Computed values

Q: What does PET-OMat-S (machine-learned potential) give for IrMgIn3 intermetallic (Pm-3m)?
A: The volume per atom is 28.4 A^3/atom.